Simulation summary

Task: estimate the HSE result for C10H8F3NO3S (P21).
Answer: theoretical smallest direct band-gap energy Eg,dir 5.40 eV and theoretical band gap with SOC 5.33 eV

Q: What does r2SCAN+U give for Mn3FeO8 (P63mc)?
A: The average QTAIM atomic volume of Mn is 6.7 Å3, the average QTAIM atomic volume of Fe is 7.1 Å3 and the average QTAIM atomic volume of O is 12.0 Å3.

Task: estimate the HSE result for SrCa3S4 (P4/mmm).
Answer: theoretical electronic band gap 3.42 eV

Q: What does r²SCAN give for CuAl2O4 (Cm)?
A: The saturation magnetic polarisation Js is 0.18 T and the spin polarization at the Fermi level is -100 %.

Q: What does r²SCAN give for CeFe2Si2 (I4/mmm)?
A: The Ce local moment is 0.69 Bohr magnetons, the Fe local moment is 2.70 Bohr magnetons and the Si local moment is -0.06 Bohr magnetons.

Task: estimate the r2SCAN+rVV10 result for Ba6AgN2 (C2/m).
Answer: stiffness coefficient c11 12.6 GPa, stiffness coefficient c12 12.3 GPa, stiffness coefficient c13 7.4 GPa, stiffness coefficient c22 24.0 GPa, stiffness coefficient c23 15.2 GPa and stiffness coefficient c33 24.0 GPa

Q: What does r²SCAN give for Zr3C2 (Fddd, No. 70)?
A: The ε1 at 633 nm is 2.4 and the imaginary part of the dielectric function at 633 nm is 14.

Q: What does r²SCAN give for BaCu3 (R-3m, No. 166) (remark: metallic, and in good metals electrons carry most of the heat)?
A: The electronic heat conductivity λe at 300 K by the Wiedemann–Franz–Lorenz law is 35 W/(m·K), the B/G is 2.60, the speed of sound (longitudinal) is 3.66 km/s, the shear-wave speed cs is 1.85 km/s, the average elastic wave velocity vm is 2.07 km/s, the θD is 222 K and the minimal lattice thermal conductivity (k_min) is 0.53 W/(m·K).

Q: What does r2SCAN+rVV10 give for RbBeCl3 (C2/m, No. 12)?
A: The average QTAIM atomic volume of Rb is 27.2 Å3, the average QTAIM atomic volume of Be is 1.8 Å3 and the average QTAIM atomic volume of Cl is 31.9 Å3.

Q: What does r2SCAN+rVV10 give for LiZnCl3 (Cmc21)?
A: The me* along a is 0.40 m0, the electron effective mass along the c axis is 0.50 m0 and the effective electron mass in the b direction is 0.61 m0.

Q: What does r²SCAN give for Y2Cu4AlSi3 (P-4m2, No. 115)?
A: The 4d orbital population per Y atom (occupied states) is 2.3, the yttrium 4d band centre (filled states only, Fermi level at zero) is -2.71 eV, the 3d orbital population per Cu atom (occupied states) is 9.7, the copper 3d band centre (filled states only, Fermi level at zero) is -3.93 eV, the 3p orbital population per Al atom (occupied states) is 2.4 and the aluminum 3p band centre (filled states only, Fermi level at zero) is -3.87 eV.

Q: What does r²SCAN give for ScMnPdPt (Pmmm)?
A: The theoretical electronic band gap is 0.00 eV.